DD-PBE0 on HSE06 geometries gives the La_{Zr}-Ga_{Zr} complex in m-ZrO₂ (charge -1, spin 1/2, about C1 symmetry, nucleus: Zr with 7 O at 2.07 to 2.22 Å, 2.18 Å from the atom with the most spin) (remark: this charge is never the stable one; the isotropic part is numerically unsure by about 3 MHz; the isotropic part lacks core polarization) a ⁹¹Zr Fermi contact term A_iso of 5.72 MHz.